DFT results

Task: estimate the HSE06 result for a complex of a La-on-Hf substitution and Cu in an interstitial position (La_Hf–Cu_i) in monoclinic HfO2 (in its lowest form at each charge) (remark: not checked against measurements).
Answer: lowest eigenvalue of the elastic dipole tensor in charge state 0 (positive for lattice expansion) 18.7 eV, second-largest principal component of the elastic dipole tensor for charge state 0 (positive if the defect expands the lattice) 22.8 eV and P1 in the 0 charge state (elastic dipole principal values ordered P1 ≥ P2 ≥ P3, positive for dilatation of the crystal) 34.1 eV